DFT results

TaMoReSe6 (Cm), 2D sheet, 3-layer-thick film by HSE12 (remark: doubtful) => ionization potential 5.47 eV
MgLa2O4 (Cmce), (110) surface plane, 5.0 Å thick by DFT (r2SCAN) => ionization potential 4.51 eV
La3NTeSe (P21/m), (110) surface plane, 3.8 Å thick by DFT (r2SCAN) => ionization potential 2.59 eV
BaSrSi (Pnma), (100) surface plane, 12.6 Å thick by DFT (PBEsol) => ionization potential 1.79 eV
K2CdO2 (Pbcn), (010) surface plane, 6.1 Å thick by hybrid DFT (HSE06) (remark: doubtful: the cells may differ in a second way, such as a distortion that only some of them made, so their differences needn't come from the stated change) => ionization potential 3.24 eV
epsilon-HFeO2, (100) surface plane, 8.3 Å thick by DFT (r2SCAN) => ionization potential 5.87 eV
AlB2PAs2 (Imm2), (100) surface, 8.8 Å film by DFT (PBEsol) => ionization potential 5.42 eV
In2AlPSb2 (I-4m2), (100) surface plane, 4.4 Å thick by DFT (PBEsol) => ionization potential 4.86 eV
α-Li2IrO3 (C2/m), (010) surface plane, 8.4 Å thick by DFT (LDA) => ionization potential 5.41 eV
Ga2SSeTe (Cc), (010) surface, 13.7 Å film by hybrid DFT (HSE06) => ionization potential 5.99 eV
BZrN2Cl (I-4m2), (100) surface plane, 7.8 Å thick by HSE06@PBE => ionization potential 7.21 eV
Sr3Ga2O6 (I4/mmm), (101) surface plane, 7.6 Å thick by vdW-DF2 => ionization potential 5.06 eV
ZrTe, neutral Zr vacancy in a sheet, calculated in a cell of 36 atoms by hybrid DFT (HSE06) (remark: doubtful) => ionization potential 3.96 eV
InGa3Se4 (P2/m), 2D sheet, 2-layer-thick film by HSE06+D3 => ionization potential 6.04 eV
SrPb2O2Cl2 (C2/m), 2D sheet, 2-layer-thick film by rVV10 => ionization potential 6.10 eV
CaSb2F12 (C2), 2D sheet, layer count 1 by HSE06+D3(BJ) => ionization potential 12.45 eV